IrRhGe4 [#70], As at the Ge position, 1 of 16 replaced by DFT-LDA => density of states within about 0.4 eV of the Fermi energy 0.375 states/eV per atom
cubic perovskite BaNbO3, N at the O position, 1 of 24 replaced by DFT (PBEsol) => density of states within about 0.4 eV of the Fermi energy 0.253 states/eV per atom